First-principles data

DFT-r2SCAN run on F-43m GaAs containing 6.9×10²⁰ cm⁻³ of Zr_Ga defects (3.12% of Ga sites), regularly spaced neutral dopants, constrained to the pristine r2SCAN cell, no SO coupling (remark: not checked against measurements) finished: percentage contribution of zirconium to the conduction band minimum (CBM) = 0.1 %, exchange splitting of the conduction band minimum (minority minus majority spin) = 0.006 eV